Computed values

Task: estimate the r2SCAN+rVV10 result for Bi2Te (No. 141) (remark: metallic, and in good metals electrons carry most of the heat).
Answer: Pugh ratio (K/G) 2.29, P-wave velocity VP 3.00 km s⁻¹, transverse speed of sound 1.58 km s⁻¹, mean sound speed 1.76 km s⁻¹, θD 161 K and κL,min 0.32 W/m-K

Task: estimate the r2SCAN result for Pd8TeSe2 (No. 12).
Answer: partial DOS of Pd 4d states at EF per eV and Pd atom 0.43, partial DOS of Te 5s states at EF per eV and Te atom 0.093, partial DOS of Te 5p states at EF per eV and Te atom 0.47 and partial DOS of Se 4p states at EF per eV and Se atom 0.58

Q: What does r2SCAN give for La6Ag2Al (Immm)?
A: The partial DOS of La 5d states at EF per eV and La atom is 1.34, the partial DOS of La 4f states at EF per eV and La atom is 0.13, the partial DOS of Ag 4d states at EF per eV and Ag atom is 0.068 and the partial DOS of Al 3p states at EF per eV and Al atom is 0.46.

Q: What does r2SCAN give for Pd2RuTe2 (No. 72)?
A: The ħω_p is 2.60 eV, the Fermi velocity vF (rms) is 3.30 ×10⁵ m/s, the bulk resistivity × electron mean free path is 26.5 ×10⁻¹⁶ Ω m², the minimum plasma frequency is 2.35 eV, the ωp,max is 2.99 eV and the resistivity scaling figure of merit ρλ for the best axis is 22.3 ×10⁻¹⁶ Ω m².

Task: estimate the r2SCAN+rVV10 result for La4Sb3S (P2/c).
Answer: occupied Sb 5p band centre relative to EF -2.26 eV, occupation n_3p per S atom 4.7 and occupied S 3p band centre relative to EF -4.23 eV

As measured, Ag2GeTe3 (phase not stated) has a band gap of 0.25 eV (existence of the compound disputed).
Q: What does HSE06 give for Ag2GeTe3 (No. 36)?
A: The calculated minimum direct energy gap is 0.72 eV, the calculated Eg^SOC is 0.44 eV and the calculated direct band gap with SOC is 0.45 eV.

Q: What does r2SCAN give for Nb5Ge2As (I4/mcm)?
A: The imaginary part of the interband dielectric function at 3 eV is 16 and the imaginary part of the interband dielectric function at 5 eV is 12.

Q: What does r2SCAN give for AgGa2 (No. 164)?
A: The volume is 17.2 Å³ per atom.

Q: What does r2SCAN+rVV10 give for K2ScP2S7 (No. 2)?
A: The mean K Bader volume is 21.9 Å³, the mean Sc Bader volume is 10.6 Å³, the mean P Bader volume is 10.4 Å³ and the mean S Bader volume is 30.6 Å³.

Q: What does r2SCAN+rVV10 give for C7H6CoN4 (No. 15)?
A: The CBM effective mass is 46.00 m0.

Q: What does r2SCAN give for AgNiS2 (No. 166)?
A: The net spin moment is 0.00 μB per atom.

Task: estimate the r2SCAN+rVV10 result for K2NaAlSb2 (No. 72).
Answer: c-axis hole effective mass 0.81 m0, hole effective mass along a 2.3 m0 and mh* along b 33 m0

Q: What does r2SCAN give for La2CoPN (P21/m)?
A: The (ρλ)_max (worst transport axis) is 110 ×10⁻¹⁶ Ω m².

Task: estimate the r2SCAN result for Zn7Ga6 (No. 166).
Answer: mean Zn Bader volume 14.8 Å³ and mean Ga Bader volume 18.2 Å³

Q: What does r2SCAN shifted to the HSE06 gap with spin–orbit coupling give for Tl2US2Br4 (No. 12)?
A: The calculated excess of the optical onset over the energy gap is 0.11 eV, the direct-transition absorption onset at α = 10 × 10⁴ cm⁻¹ is 3.26 eV, the direct absorption coefficient at 589 nm is 0.00 per μm and the ideal solar cell efficiency for a 0.5 μm thick absorber with direct absorption only is 14.7 %.

Task: estimate the r2SCAN+U result for BaCa2CoF8 (P2/m).
Answer: Ca quadrupolar coupling magnitude 1.33 MHz, highest nuclear quadrupole resonance frequency of calcium 0.266 MHz, electric field gradient Vzz at Co 6.15 ×10²¹ V/m², η of the EFG at Co 0.11, Co quadrupolar coupling magnitude 62.4 MHz and highest nuclear quadrupole resonance frequency of cobalt 13.4 MHz